compound	system	functional	remark	result
pristine (1̄11) facet of m-HfO₂	surface Hf atom (bonded to 6 O, and to Cl of the adsorbate; 1.4 Å below the adsorbate-free surface's top heavy atom; one of 3 alike) beside the adsorbed product of the step HfCl4 → HfCl3* + Cl*, adsorption density 0.76 nm⁻²	HSE06 ΔSCF on r2SCAN+rVV10 geometries	its lab check passed, but had no case like this; the product may have lower forms; less sure for a transition metal in a compound	Hf 4f7/2 BE shift from the substrate signal 0.11 eV
α-cristobalite SiO₂(101) slab with single (Q3) silanols at a coverage of 4.9 nm⁻²	Hf atom (in C10H10ClHf; bonded to Cl and 10 C, and to O of the surface) of the adsorbed product of the step O-H* + HfCp2Cl2 → O-Hf(C5H5)2Cl* + HCl, adsorption density 0.61 nm⁻²	PBEsol ΔSCF on r2SCAN+rVV10 geometries	not checked against measurements; the product may have lower forms; less sure for a transition metal in a compound	core-level Hf 4f7/2 binding-energy shift (relative to Hf bonded to 2 Cl and 10 C in gaseous HfCp2Cl2) 0.10 eV
Si₃N₄(0001) (β phase, NH₂: 6.0 nm⁻², NH: 6.0 nm⁻²)	Hf atom (in C6H16HfN2; bonded to 2 N, and to 3 N of the surface) of the adsorbed product of the step N-H* + N-Hf(NEtMe)3* → (N)2Hf(NEtMe)2* + HNEtMe (earlier: Hf(NEtMe)4 binds at N-H and loses NEtMe as HNEtMe), adsorption density 0.67 nm⁻²	HSE06 ΔSCF on r2SCAN+rVV10 geometries	not checked against measurements; the product may have lower forms; less sure for a transition metal in a compound	shift in Hf 4f7/2 binding energy from that of Hf with 4 N nearest neighbours in Hf(NEtMe)4 vapour -0.93 eV